Calculations on gaseous MnCp(OH)⁻ (quintet, anion of: (cyclopentadienyl)(hydroxo)manganese) with ωB97X-D3(BJ) yield a Hirshfeld partial charge on manganese of -0.03 e, a Hirshfeld charge on the Cp ligand of -0.56 e, a Hirshfeld charge on the hydroxyl group of -0.42 e, a Mn Hirshfeld spin population of 3.92, a Hirshfeld α − β electron population of the cyclopentadienyl ligand of 0.04 and a Hirshfeld spin population on the hydroxo ligand of 0.04.
With ωB97X-D3(BJ), we obtain for gaseous MnBr(CO)3⁻ (doublet, anion of: bromotricarbonylmanganese) a Hirshfeld partial charge on manganese of -0.05 e, a Hirshfeld partial charge on bromine of -0.39 e, a charge per CO ligand (Hirshfeld) of -0.19 e, a Mn Hirshfeld spin population of 0.89, a Br Hirshfeld spin population of 0.06 and a lowest spin population on any one carbonyl ligand from Hirshfeld analysis of -0.02.
Calculations on gaseous MnI2⁻ (quintet, anion of: manganese diiodide) with ωB97X-D3(BJ) yield a Hirshfeld partial charge on manganese of -0.12 e, a Hirshfeld net atomic charge on each iodine of -0.44 e, a Mn Hirshfeld spin population of 3.91 and a per-atom I Hirshfeld spin population of 0.05.
With ωB97X-D3(BJ), we obtain for gaseous MnO2Cl⁻ (quartet, anion of: chlorodioxomanganese) (remark: a ground state's spin is unsure) a Hirshfeld partial charge on manganese of 0.32 e, a Hirshfeld net atomic charge on each oxygen of -0.48 e, a Hirshfeld partial charge on chlorine of -0.36 e, a Mn Hirshfeld spin population of 2.78, a per-atom O Hirshfeld spin population of 0.09 and a Cl Hirshfeld spin population of 0.05.
Calculations on gaseous MnF2⁺ (quintet, cation of: manganese difluoride) with ωB97X-D3(BJ) yield a Hirshfeld partial charge on manganese of 1.19 e, a Hirshfeld net atomic charge on each fluorine of -0.09 e, a Mn Hirshfeld spin population of 3.79 and a per-atom F Hirshfeld spin population of 0.10.
With ωB97X-D3(BJ), we obtain for gaseous Mn(EtCp)2 (name: bis(ethylcyclopentadienyl)manganese) (remark: a ground state's spin is unsure) a Hirshfeld partial charge on manganese of 0.09 e, a Hirshfeld charge on each ethylcyclopentadienyl ligand of -0.05 e, a Mn Hirshfeld spin population of 0.96 and a Hirshfeld spin population on each ethylcyclopentadienyl ligand of 0.02.
Calculations on gaseous MnF3 (name: manganese trifluoride) with ωB97X-D3(BJ) yield a Hirshfeld partial charge on manganese of 0.76 e, a Hirshfeld q_min(F) of -0.27 e, a maximum Hirshfeld atomic charge q_max(F) of -0.23 e, a Mn Hirshfeld spin population of 3.69, a minimum F atomic spin population (Hirshfeld) of 0.10 and a maximum Hirshfeld Nα − Nβ on one F atom of 0.11.